PET-OMat-S (machine-learned potential) predicts that orthorhombic RuCoCu₂Al₅ (Imm2) has a bulk modulus B_0 of 97 GPa.
PBEsol predicts that triclinic ScAu₃O₆ (P-1) has a bulk modulus B_0 of 115 GPa.
r²SCAN gives Cs4BeAs2 (R-3m) a bulk modulus B_0 of 14 GPa.
PET-OMat-S (machine-learned potential) predicts that monoclinic MnAg₄Pt₄ (Cm) has a bulk modulus B_0 of 140 GPa.
PET-MAD-S 1.6 (machine-learned potential) gives trigonal LiRhSe₂ (P-3m1) a bulk modulus B_0 of 64 GPa.
PBEsol predicts that hexagonal Ba₂Ga₃Si (P-6m2) has a bulk modulus B_0 of 46 GPa.
PBEsol gives tetragonal Ti₄CSb₂ (I4/mmm) a bulk modulus B_0 of 124 GPa.
EAM (force field) gives Fe2Pd3Pt3 (Fmmm) (remark: not the ground state) a bulk modulus B_0 of 247 GPa.
PBEsol gives rhombohedral barium hexafluoroplumbate(IV) (BaPbF₆) (R-3) a bulk modulus B_0 of 38 GPa.
PET-OMAD-S (machine-learned potential) gives rhombohedral HfZrNbN₂ (R3m) a bulk modulus B_0 of 213 GPa.
HSE06 gives orthorhombic MnPd₄Zn₃ (Pmmm) a bulk modulus B_0 of 139 GPa.
MACE-MPA-0 (machine-learned potential) predicts that monoclinic Rh₂CoSe₆ (C2/m) has a bulk modulus B_0 of 98 GPa.
Stillinger-Weber (force field) predicts that trigonal Cd₂HgSeTe₂ (P3m1) has a bulk modulus B_0 of 46 GPa.
r²SCAN gives tetragonal MgPt₄Ni₄ (I4/mmm) (remark: doubtful) a bulk modulus B_0 of 194 GPa.
PBEsol gives CoNi2Cu3Al6 (Cmmm) a bulk modulus B_0 of 155 GPa.
r²SCAN gives HgS (Cmc21) a bulk modulus B_0 of 58 GPa. Experiment gives HgS (cinnabar) a bulk modulus of 19.4 GPa (isothermal, powder XRD).
SevenNet-0 (machine-learned potential) predicts that triclinic Ag₄Hg₂Sn₂Se₃S₅ (P1) has a bulk modulus B_0 of 44 GPa.
MACE-MPA-0 (machine-learned potential) gives orthorhombic Zr₂Zn₃ (Cmcm) a bulk modulus B_0 of 82 GPa.
MACE-MPA-0 (machine-learned potential) predicts that monoclinic HfTi₇Ta₄Fe₄ (C2/m) has a bulk modulus B_0 of 159 GPa.
SevenNet-l3i5 (machine-learned potential) gives tetragonal Pd₈Sn (I4/mmm) a bulk modulus B_0 of 157 GPa.
HSE06 gives tetragonal Yb₄H₄Br₃Cl (I4mm) a bulk modulus B_0 of 13 GPa.
PBEsol gives orthorhombic NbFeP (Pnma) a bulk modulus B_0 of 271 GPa.
r²SCAN gives monoclinic Ba₂As₅P (Cm) a bulk modulus B_0 of 40 GPa.
PET-OMAD-S (machine-learned potential) gives trigonal GaAl₃N₂P₂ (P3m1) a bulk modulus B_0 of 111 GPa.
PET-OMat-S (machine-learned potential) gives Zr2Ti2CuAg (P4mm) a bulk modulus B_0 of 101 GPa.
PET-OMat-S (machine-learned potential) predicts that tetragonal Cr₂Fe₅ (I4/mmm) has a bulk modulus B_0 of 156 GPa.
PBEsol predicts that monoclinic RbK₂SnSb₃ (Cm) has a bulk modulus B_0 of 19 GPa.
PBEsol predicts that tetragonal Ti₅TaCo₄ (P4/mmm) has a bulk modulus B_0 of 177 GPa.
HSE06 predicts that cubic Zr₃AuN (Pm-3m) has a bulk modulus B_0 of 173 GPa.
PBEsol gives BaSr3CaZn (I4/mmm) a bulk modulus B_0 of 16 GPa.
r²SCAN predicts that tetragonal LiMnPt₂Sn₂ (P-4m2) has a bulk modulus B_0 of 99 GPa.
PBEsol gives hexagonal TaCrAlC (P-6m2) a bulk modulus B_0 of 187 GPa.